Sc- and F-doped o-Hf0.5Zr0.5O2 (Pca2₁), Sc on 6.25% of cation sites and F on 3.12% of anion sites, unstressed, a single quasi-random Hf15Zr15Sc2O62F2 supercell, uniform P reversal in which polar and spacer layers trade places | r2SCAN meta-GGA (remark: not checked against measurements; another path to the same state is lower) | ferroelectric switching energy barrier 81.7 meV per formula unit
clean (110) surface of tungsten, C atom (in CH3; bonded to 3 H, and to 3 W of the surface; one of 2 alike) of reacted AlMe3 (split into CH3Al (on W) and 2 × CH3 (on W)), surface coverage 0.88 nm⁻² | PBEsol ΔSCF on r2SCAN+rVV10 geometries (remark: its lab check passed, but had no case like this; other products may be lower) | C 1s core-level binding energy (CLBE, Fermi-level reference, aligned to one measured peak) 284.47 eV